DFT results

BaO4Se (P21/c, no. 14), at 300 K
functional: r2SCAN
median mean free path (MFP) of heat-conducting phonons: 9.4 nm
κ-weighted median phonon speed: 1.9 km/s
median relaxation time of heat-carrying phonons: 4.3 ps